Calculated properties

orthorhombic TaW (No. 65), (010) surface, t_film = 9.1 Å by PBEsol → surface energy γ 3.0 J m-2
cubic Li3Sb (No. 225), (110) surface, t_film = 4.6 Å by PBEsol (remark: doubtful: it includes the strain energy of another functional's geometry) → surface energy γ 0.6 J m-2
SrCaPCl (P4/mmm), (110) surface, 15.2 Å film by revPBE+D3(BJ) (remark: doubtful: it includes the strain energy of another functional's geometry) → surface energy γ 0.5 J m-2
trigonal SrCdSnH2 (No. 156), (11-20) surface, t_film = 9.5 Å by LDA (remark: doubtful: it includes the strain energy of another functional's geometry) → surface energy γ 0.7 J m-2
trigonal Ga2AlAs3 (No. 156), (11-20) surface, t_film = 4.1 Å by PBE → surface energy γ 0.5 J m-2
orthorhombic ordered NiGe0.5Si0.5 (No. 25), (110) surface, t_film = 9.1 Å by PBE → surface energy γ 0.7 J m-2
fcc Cu, (110) surface, t_film = 6.3 Å by AM05 (remark: doubtful: it includes the strain energy of another functional's geometry) → surface energy γ 1.9 J m-2 [experimental value: Cu (Fm-3m): mean surface energy 1.7 J/m² (solid-vapor)]
orthorhombic K2Au2GeSe4 (No. 70), (010) surface, t_film = 14.0 Å by r2SCAN (remark: doubtful: it includes the strain energy of another functional's geometry) → surface energy γ 0.2 J m-2